Calculated properties

LDA run on 16H polytype of cadmium iodide (space group P6₃mc, hexagonal), freestanding sheet, 3 layers finished: ionization potential = 6.37 eV
GGA-PBEsol run on ordered In₀.₆Ga₀.₄P(010) (space group Imm2, orthorhombic), 10.1 Å film finished: ionization potential = 5.04 eV
GAM run on BaGeAs₂(110) (space group I-42d, tetragonal), 15.8 Å film finished: ionization potential = 3.59 eV
r²SCAN run on MoSeTe (space group P63mc), sheet, 1 layer (remark: doubtful) finished: ionization potential = 5.70 eV
HSE run on orthorhombic lanthanum vanadite(100), 5.5 Å film (remark: not the ground state) finished: ionization potential = 3.89 eV
HSEsol run on BiSbSe3 (space group Pmn21), sheet, 3 layers (remark: doubtful) finished: ionization potential = 5.34 eV
optPBE-vdW run on GaB₃N₃P(11-20) (space group P3m1, trigonal), 7.2 Å film finished: ionization potential = 4.92 eV
r²SCAN run on Sr2CdO3 (space group P-3m1), (10-10) surface, 15.4 Å film (remark: doubtful: the cells may differ in a second way, such as a distortion that only some of them made, so their differences needn't come from the stated change) finished: ionization potential = 3.64 eV
LDA run on tetragonal zircon BiVO4 (space group I41/amd), (100) surface, 11.0 Å film finished: ionization potential = 7.72 eV
vdW-DF3-opt2 run on Hf₃S₄Se₂ (space group P31m, trigonal), freestanding sheet, 1 layer (remark: doubtful) finished: ionization potential = 6.19 eV
GGA-PBEsol run on Cs₄BeP₂(11-20) (space group R-3m, rhombohedral), 9.0 Å film finished: ionization potential = 2.40 eV
HISS run on ordered AlP₀.₅As₀.₅(110) (space group I-42d, tetragonal), 5.9 Å film finished: ionization potential = 6.17 eV
GGA-PBEsol run on PbSnO₃ (lead metastannate) (space group C2/m, monoclinic), (100) slab, 12.5 Å film finished: ionization potential = 6.58 eV
r²SCAN+rVV10 run on K₂MnHgCl₆(110) (space group P-1, triclinic), 14.4 Å film (remark: not the ground state) finished: ionization potential = 6.63 eV
r²SCAN run on wolframite-type gallium tantalate(010), 16.7 Å film finished: ionization potential = 7.89 eV
HSE run on Cs₂LiCrBr₆(10-10) (space group P-3m1, trigonal), 12.9 Å film finished: ionization potential = 6.29 eV
GGA-PBEsol run on NiAlNO(101) (space group P4/nmm, tetragonal), 6.3 Å film finished: ionization potential = 4.50 eV
GGA-PBEsol run on Al₂WO₆(11-20) (space group P-31m, trigonal), 4.8 Å film finished: ionization potential = 7.51 eV
HSE run on Rb2NaMnO4 (space group P21/m), (010) surface, 8.9 Å film finished: ionization potential = 5.32 eV
vdW-DF-cx run on InBiTe₂(11-20) (space group R-3m, rhombohedral), 9.0 Å film finished: ionization potential = 4.27 eV
SG4 run on CaOBr, Cl_Br center in a sheet, 1 in 8 finished: ionization potential = 7.15 eV
r²SCAN run on MgBiS₂Br(100) (space group C2/m, monoclinic), 18.9 Å film finished: ionization potential = 5.50 eV
r²SCAN run on NbCrTe₅(010) (space group P2₁/m, monoclinic), 5.7 Å film finished: ionization potential = 4.70 eV
SG4 run on CdSiSb₂, slab cut parallel to the (110) plane, about 9 Å thick (on the ordered crystal's own axes), with As for the outermost Sb finished: ionization potential = 4.74 eV